[PBE0@PBE] aluminium arsenide, (110) slab, about 12 Å thick, with P for the outermost As: calculated smallest direct gap = 2.890 eV
[r2SCAN meta-GGA] orthorhombic TaNbMo2Al12 (Pmmm), V_Al⁰ center (site 1 of 6), 32-atom cell, from the pure elements: formation energy = 0.22 eV
[r2SCAN meta-GGA] tetragonal BSbO4 (I-4), V_Sb⁰ center, 24-atom cell: net spin moment of the cell = 5 μB, largest spin moment on one atom = 1.017 μB
[r2SCAN meta-GGA] tetragonal magnesium dicarbide (I4/mmm), (001) surface plane, 14.1 Å film: surface energy = 1.09 J/m2